Calculated properties

compound  symmetry  case  functional  remark  result
hexagonal Sr3Ca3As4P2  P-62m  neutral Ca on the Sr site, 36-atom cell, from the pure elements  HSE06  doubtful: it includes the strain energy of another functional's geometry  E_form 0.02 eV
monoclinic Be5Zn5S8Te2  Cm  substitutional Au on the Zn site (site 3 of 5), 1 in 10  HSE06  -  theoretical widest gap in the density of states around EF 1.506 eV; theoretical highest occupied to lowest unoccupied eigenvalue gap 0.000 eV
HfCo2B2  I4/mmm  Rh substituting for Co, 25% Rh  WC  -  DOS within ~0.4 eV of EF 0.442 states/eV per atom
monoclinic GaAlAs2  Pm  neutral As self-interstitial, 48-atom cell, from the pure elements  PET-OMat-S (machine-learned potential)  -  E_form 2.99 eV
Mg3HgSe4  Pmn21  -  HSE06  -  theoretical widest gap in the density of states around EF 2.529 eV; theoretical highest occupied to lowest unoccupied eigenvalue gap 2.529 eV
tetragonal Sc3PdNi2  P4/mmm  (110)-oriented surface, 6.7 Å film  WC  doubtful: it includes the strain energy of another functional's geometry  surface formation energy 1.59 J m-2
tetragonal La2Pd4GaAs3  P-4m2  neutral B interstitial, 30-atom cell  HSE06  -  DOS within ~0.4 eV of EF 0.324 states/eV per atom
tetragonal Rb2AgCuBr4Cl2  I4/mmm  neutral Cu on the Ag site, 40-atom cell, from the pure elements  r²SCAN+D3(BJ)-ATM  -  E_form -0.25 eV